Calculated properties

Task: estimate the r2SCAN result for CaAg8In4 (I4/mmm).
Answer: bulk resistivity times mean free path along the axis where the product is largest 19.3 ×10⁻¹⁶ Ω m²

Task: estimate the r2SCAN+U+rVV10 shifted to the HSE06 gap result for In2TiCl5 (Cm).
Answer: calculated E_onset − E_g 0.20 eV, E_onset (direct absorption, α = 10/μm) 3.56 eV, absorption coefficient at 589 nm from direct transitions 0.00 per μm and photovoltaic efficiency limit of a 0.5 μm film from direct optical transitions 5.1 %